crystal & symmetry & method & remark & energy relative to the Pm$\bar{3}$m phase [meV/atom] \\
\hline
calcium zirconium oxide (CaZrO$_3$) & No. 148 & vdW-DF-cx & doubtful: it includes the strain energy of another functional's geometry & -165.6 \\